Calculated properties

Calculations on Sr3YbNiO6 in C2/c with r2SCAN+U yield a V/N of 14 Å3/atom.